[PBEsol ΔSCF on r2SCAN+rVV10 geometries] amorphous SiO2 with 4.1 F per nm², C atom (bonded to 2 H, C and P) of intact adsorbed BuPO3H2, coverage 0.69 per nm² (remark: its lab check passed, but had no case like this; one small patch, and a learned potential made the glass; the surface is metastable, as it has a lower form): core-level C 1s binding energy (from the vacuum level of the adsorbate-free surface, calibrated to one measured line) = 291.74 eV
[r2SCAN ΔSCF on r2SCAN+rVV10 geometries] OH-terminated m-HfO₂(1̄11) (terminal OH: 2.3 nm⁻², bridging OH: 2.3 nm⁻²), C atom (bonded to 3 H and Al, and to Hf of the surface) of intact adsorbed AlHMe2, adsorbed at a surface density of 0.76 × 10¹⁴ per cm² (remark: its lab check passed, but had no case like this; a bond of the surface opens): core-level C 1s binding energy (from the vacuum level of the adsorbate-free surface, calibrated to one measured line) = 288.24 eV
[r2SCAN ΔSCF on r2SCAN+rVV10 geometries] hydroxyl-terminated α-Al₂O₃(0001) at a bridging OH coverage of 15.3 nm⁻², C atom (in a molecule with no bond to the surface; bonded to 2 H, C and Ru; one of 2 alike) of intact adsorbed tricarbonyl(2,3-dimethylbutadiene)ruthenium, adsorbed at a surface density of 0.73 × 10¹⁴ per cm² (remark: its lab check passed, but had no case like this): core-level C 1s binding energy (from the vacuum level of the adsorbate-free surface, calibrated to one measured line) = 288.50 eV